{"formula": "antiferrodistortive STO", "case": "vacancy on the Ti sublattice, charge -1, spin 1/2, about C1 symmetry, nucleus: Sr with 12 O at 2.50 to 2.94 Å, 2.5 Å from the atom with the most spin", "xc": "r2SCAN on HSE06 geometries", "remark": "this charge is never the stable one; the state is in doubt; some of the distortion may be the host's own; the sign means little, as η is near 1", "⁸⁷Sr QCC (eQV_zz/h) [MHz]": -23.5}